Calculated properties

When CsCl-type BrRb [Pm-3m, cubic] is calculated with r2SCAN+rVV10, the n(Rb 4p) per atom summed over filled states is 6.0, the rubidium 4p band centre (filled states only, valence band top at zero) is -9.36 eV, the n(Br 4p) per atom summed over filled states is 5.8 and the bromine 4p band centre (filled states only, valence band top at zero) is -0.79 eV.
When AlIrO6Pb [P-31c, trigonal] is calculated with r2SCAN, the n(Pb 6s) per atom summed over filled states is 1.1, the mean energy of the filled lead 6s states measured from the Fermi level is -7.82 eV, the n(Pb 6p) per atom summed over filled states is 0.9, the mean energy of the filled lead 6p states measured from the Fermi level is -5.15 eV, the n(Al 3p) per atom summed over filled states is 0.6 and the mean energy of the filled aluminum 3p states measured from the Fermi level is -5.19 eV.
We ran r2SCAN on BiLaPt10 [Pmmm, orthorhombic] and found that its n(Bi 6s) per atom summed over filled states is 2.0, its mean energy of the filled bismuth 6s states measured from the Fermi level is -11.18 eV, its n(Bi 6p) per atom summed over filled states is 2.6 and its mean energy of the filled bismuth 6p states measured from the Fermi level is -4.40 eV.
When CsNaPtSb2 [Cmcm, orthorhombic] is calculated with r2SCAN+rVV10, the n(Cs 5p) per atom summed over filled states is 6.0, the cesium 5p band centre (filled states only, valence band top at zero) is -9.51 eV, the n(Pt 5d) per atom summed over filled states is 9.2, the platinum 5d band centre (filled states only, valence band top at zero) is -2.76 eV, the n(Sb 5s) per atom summed over filled states is 1.7 and the antimony 5s band centre (filled states only, valence band top at zero) is -9.19 eV.
We ran r2SCAN+rVV10 on AgLiTe3U [Cmcm, orthorhombic] and found that its n(Ag 4d) per atom summed over filled states is 9.8, its silver 4d band centre (filled states only, valence band top at zero) is -4.51 eV, its n(U 6d) per atom summed over filled states is 2.5, its n(U 5f) per atom summed over filled states is 3.0, its uranium 5f band centre (filled states only, valence band top at zero) is -0.52 eV and its n(Te 5s) per atom summed over filled states is 1.7.
When AlGeW [I4mm, tetragonal] is calculated with r2SCAN, the n(Ge 4p) per atom summed over filled states is 2.8 and the mean energy of the filled germanium 4p states measured from the Fermi level is -3.80 eV.
We ran r2SCAN+rVV10 on C8H14N2O9Sr [C2/c, monoclinic] and found that its n(H 1s) per atom summed over filled states is 0.5 and its hydrogen 1s band centre (filled states only, valence band top at zero) is -5.55 eV.
When Au2Y5 [C2/c, monoclinic] is calculated with r2SCAN, the n(Y 4d) per atom summed over filled states is 2.1, the mean energy of the filled yttrium 4d states measured from the Fermi level is -1.37 eV, the n(Au 5d) per atom summed over filled states is 9.5 and the mean energy of the filled gold 5d states measured from the Fermi level is -5.19 eV.
When B6GaRh12 [Im-3, cubic] is calculated with r2SCAN, the n(Rh 4d) per atom summed over filled states is 8.2, the mean energy of the filled rhodium 4d states measured from the Fermi level is -3.06 eV, the n(Ga 4s) per atom summed over filled states is 1.1, the mean energy of the filled gallium 4s states measured from the Fermi level is -7.67 eV, the n(Ga 4p) per atom summed over filled states is 2.2 and the mean energy of the filled gallium 4p states measured from the Fermi level is -3.97 eV.
We ran r2SCAN on AgBiO3 [C2/m, monoclinic] and found that its n(O 2p) per atom summed over filled states is 4.9 and its mean energy of the filled oxygen 2p states measured from the Fermi level is -3.15 eV.
We ran r2SCAN+rVV10 on In2K2Te3 [C2/m, monoclinic] and found that its n(K 3p) per atom summed over filled states is 6.0, its potassium 3p band centre (filled states only, valence band top at zero) is -14.05 eV, its n(In 5s) per atom summed over filled states is 1.2, its indium 5s band centre (filled states only, valence band top at zero) is -5.47 eV, its n(In 5p) per atom summed over filled states is 1.8 and its n(Te 5s) per atom summed over filled states is 1.7.
We ran r2SCAN on InMnPd4 [C2/m, monoclinic] and found that its n(Mn 3d) per atom summed over filled states is 5.4, its mean energy of the filled manganese 3d states measured from the Fermi level is -3.19 eV, its n(Pd 4d) per atom summed over filled states is 9.4, its mean energy of the filled palladium 4d states measured from the Fermi level is -2.72 eV, its n(In 5s) per atom summed over filled states is 1.1 and its mean energy of the filled indium 5s states measured from the Fermi level is -6.46 eV.
We ran r2SCAN on Mo6NdS8 [R-3, rhombohedral] and found that its n(Nd 5d) per atom summed over filled states is 1.7, its n(Mo 4d) per atom summed over filled states is 5.2, its mean energy of the filled molybdenum 4d states measured from the Fermi level is -2.62 eV, its n(S 3p) per atom summed over filled states is 4.5 and its mean energy of the filled sulfur 3p states measured from the Fermi level is -3.92 eV.
We ran r2SCAN+rVV10 on Ba2SrPd4Bi3 [P-4m2] and found that its n(Bi 6p) per atom summed over filled states is 3.9 and its mean energy of the filled bismuth 6p states measured from the Fermi level is -2.70 eV.
When OPb [P212121, orthorhombic] is calculated with r2SCAN, the n(Pb 6s) per atom summed over filled states is 1.7, the lead 6s band centre (filled states only, valence band top at zero) is -5.95 eV, the n(Pb 6p) per atom summed over filled states is 1.2, the lead 6p band centre (filled states only, valence band top at zero) is -2.51 eV, the n(O 2p) per atom summed over filled states is 4.9 and the oxygen 2p band centre (filled states only, valence band top at zero) is -2.20 eV.
We ran r2SCAN on HfZrCu [Cmcm] and found that its n(Hf 5d) per atom summed over filled states is 3.1, its mean energy of the filled hafnium 5d states measured from the Fermi level is -1.79 eV, its n(Zr 4d) per atom summed over filled states is 3.2, its mean energy of the filled zirconium 4d states measured from the Fermi level is -1.80 eV, its n(Cu 3d) per atom summed over filled states is 9.7 and its mean energy of the filled copper 3d states measured from the Fermi level is -3.52 eV.
When Na3BiPu2S6 [C2/m] is calculated with r2SCAN, the n(S 3p) per atom summed over filled states is 4.8 and the sulfur 3p band centre (filled states only, valence band top at zero) is -2.83 eV.
When AlLuO3 [I4/mcm, tetragonal] is calculated with r2SCAN, the n(O 2p) per atom summed over filled states is 5.1 and the oxygen 2p band centre (filled states only, valence band top at zero) is -2.32 eV.
When Au5La2Pd5 [Pmmm, orthorhombic] is calculated with r2SCAN, the n(Au 5d) per atom summed over filled states is 9.7 and the mean energy of the filled gold 5d states measured from the Fermi level is -4.65 eV.
When Cu4Ho3Sn4 [C2/m, monoclinic] is calculated with r2SCAN, the n(Ho 5d) per atom summed over filled states is 2.3, the mean energy of the filled holmium 5d states measured from the Fermi level is -2.46 eV, the n(Cu 3d) per atom summed over filled states is 9.7, the mean energy of the filled copper 3d states measured from the Fermi level is -3.23 eV, the n(Sn 5s) per atom summed over filled states is 1.4 and the mean energy of the filled tin 5s states measured from the Fermi level is -7.96 eV.
We ran r2SCAN on Ba8Ge2P [C2/m] and found that its n(P 3p) per atom summed over filled states is 4.9 and its mean energy of the filled phosphorus 3p states measured from the Fermi level is -2.15 eV.
When As3Ca3Y [P213, cubic] is calculated with r2SCAN, the n(Y 4d) per atom summed over filled states is 1.9, the n(As 4s) per atom summed over filled states is 1.7, the arsenic 4s band centre (filled states only, valence band top at zero) is -9.92 eV, the n(As 4p) per atom summed over filled states is 4.6 and the arsenic 4p band centre (filled states only, valence band top at zero) is -1.84 eV.
We ran r2SCAN on Au2RuY5 [Pbam, orthorhombic] and found that its n(Y 4d) per atom summed over filled states is 2.0, its mean energy of the filled yttrium 4d states measured from the Fermi level is -1.80 eV, its n(Ru 4d) per atom summed over filled states is 7.6, its mean energy of the filled ruthenium 4d states measured from the Fermi level is -2.02 eV, its n(Au 5d) per atom summed over filled states is 9.6 and its mean energy of the filled gold 5d states measured from the Fermi level is -5.03 eV.
When Al4Ba6La2O15 [P2/c, monoclinic] is calculated with r2SCAN, the n(Al 3p) per atom summed over filled states is 0.8, the aluminum 3p band centre (filled states only, valence band top at zero) is -2.32 eV, the n(O 2p) per atom summed over filled states is 5.2 and the oxygen 2p band centre (filled states only, valence band top at zero) is -1.34 eV.